Computed values

rupture of the Si–N linkage of the SiF2-NH moiety in a ring-shaped silicon nitride model cluster, SiF2NH(SiH2NH), by HF in water, 3 extra explicit H2O, [etchant] = 1 M, associative pathway by ωB97M-V/C-PCM//B3LYP-D4 (remark: this method missed its lab check; ωB97M-V's Si-N barriers are far below those from measured etch rates) → ΔG‡ at 25 °C (maximum rise in G from the reactants or any prior minimum) 37.2 kJ/mol, decadic logarithm of the Eyring–Polanyi rate per bond in s⁻¹ at 25 °C with etchant at 1 mol dm⁻³ 6.3
the aqueous cleavage of the Si-Br bond of Si(SiH3)3-Br (a cluster model of silicon after a halogen's etch) by HF2⁻, no further explicit waters, etchant at 1 mol/L, associative path by LC-ωPBE-D3(BJ)/SMD//B3LYP-D4 (remark: this method missed its lab check; rough, as its top isn't a saddle; with so few waters the barrier may be far off) → ΔG‡ at 25 °C (maximum rise in G from the reactants or any prior minimum) 29.7 kJ/mol, decadic logarithm of the Eyring–Polanyi rate per bond in s⁻¹ at 25 °C with etchant at 1 mol dm⁻³ 7.6
aqueous hydrolytic cleavage of the Si–Si bond of SiH3–SiH3 by water, a molecular cluster model of silicon, pure water, 6 explicit water molecules added, via the associative pathway by ωB97M-V/C-PCM//B3LYP-D4 (remark: this method missed its lab check) → ΔG‡ at 25 °C (maximum rise in G from the reactants or any prior minimum) 128.2 kJ/mol, log10(k_Eyring/s⁻¹) per bond at 25 °C in pure water -9.7
HF2⁻ attack on a Si(OH)F2-OSiH3 cluster representing SiO2 with Si–O bond rupture in aqueous medium, 6 extra explicit H2O, [etchant] = 1 M, associative pathway by ωB97M-V/C-PCM//B3LYP-D4 (remark: this method missed its lab check) → ΔG‡ at 25 °C (maximum rise in G from the reactants or any prior minimum) 35.5 kJ/mol